Computed values

Si1 Ta3 (space group P4₂/n) (+0.8% uniaxial strain along [001]) was studied in r²SCAN, where its DOS within ~0.4 eV of EF equals 0.534 states/eV per atom, its strain energy Es equals 0.762 meV atom⁻¹ and its applied uniaxial stress (σ > 0 for tension) equals 1.920 GPa.
Co3 Cu2 Pt3 (space group R3m) was studied in EAM (force field), where its Hill shear modulus equals 54.14 GPa, its Young's modulus (Voigt–Reuss–Hill average) equals 147.9 GPa, its elastic stiffness coefficient c11 equals 273.6 GPa, its elastic stiffness coefficient c12 equals 149.2 GPa, its elastic stiffness coefficient c13 equals 128.7 GPa and its elastic stiffness coefficient c33 equals 290.1 GPa.
Within GGA-PBE, Ba1 H1 Sc1 Si1 (space group P6̄m2) is found to have an enthalpy of formation of -0.4 eV/atom.
Within PBE+D3(BJ), Al1 Ga1 P2 (space group P3m1) is found to have a cell volume per atom of 20 A^3/atom.
O5 Ti2 V1 (space group Cmcm) was studied in PBE+U, where its magnetization M equals 0.4 μB/atom.
Within PW91, ZrTi3O8 (space group C222) (remark: doubtful) is found to have a hole conductivity effective mass (directional harmonic mean) of 2.584 m_0.
Co1 Ni3 Si8 (space group R3̄m) (+1% biaxial strain in the (0001) plane, other dimensions held) was studied in GGA-PBE, where its DOS within ~0.4 eV of EF equals 0.242 states/eV per atom, its strain energy Es equals 2.729 meV atom⁻¹ and its half-trace of the in-plane stress tensor (compression negative) equals 3.397 GPa.
Hf1 N6 Nb5 (space group P6̄m2) was studied in PET-MAD-S 1.6 (machine-learned potential), where its elastic stiffness coefficient c44 equals 170.5 GPa.
Within GGA-PBE, La2 O6 Pt1 Ti1 (space group P4/mmm) (at 6 GPa) is found to have a DOS within ~0.2 eV of EF of 0.227 states/eV per atom.
Within WC, a 2D form of zirconium silicon telluride (remark: doubtful: differences from other cells or methods may come from unequal k-meshes, smearings or other settings) is found to have a minimum optical phonon frequency ω_min at the Γ point (imaginary modes negative) of 65.77 cm-1.
Within HSE06@PBE, a 2D form of Mo3 S5 Te1 (+2% biaxial strain in its plane) (remark: doubtful) is found to have a VBM depth below vacuum of 5.4 eV.
A 2D form of In2 Sb1 Sc1 Se2 Te4 (on the lattice of Bi2ScSbSe2Te4) was studied in GGA-PBE, where its calculated direct band gap equals 0.503 eV.
Within GGA-PBEsol, stannite CZTSe (-1.6% biaxial strain in the (001) plane) is found to have a lattice strain perpendicular to the (001) planes of 2.038 %.
Al1 In3 N4 (space group Cm) (+0.75% biaxial strain in the (001) plane) was studied in RPBE, where its hole conductivity effective mass (directional harmonic mean) equals 0.171 m_0, its strain energy Es equals 0.966 meV atom⁻¹ and its half-trace of the in-plane stress tensor (compression negative) equals 1.504 GPa.
Within GGA-PBEsol, Mg2 Se1 Te3 Zn2 (space group Pm) (+3% biaxial strain in the (001) plane) is found to have an average electron effective mass of 0.10 m_0.
Within DFT-LDA, Ba2 O6 Sn1 Ti1 (space group Fm3̄m) is found to have a calculated direct band gap of 3.197 eV.